Q: What does DFT (PBE) give for the (10-11) surface plane of ilmenite-type NaNbO3 [R-3, rhombohedral] (17.7 Å film) (remark: doubtful: it includes the strain energy of another functional's geometry)?
A: The E_surf is 0.7 J m-2.